Calculated properties

We ran r2SCAN+rVV10 on Sr₂GeTe₄ in P2₁/m, no. 11 (remark: has imaginary modes; without LO-TO splitting) and found that its ω_max(Γ) is 239 cm^-1.